formula & case & functional & volume per cation site [Å^3] \\
\hline
NaCl-type AlN with 12.5% Li and 12.5% P substitution on the cation sublattice & stress-free, one quasi-random Al36Li6P6N48 cell & r²SCAN+rVV10 & 16.38 \\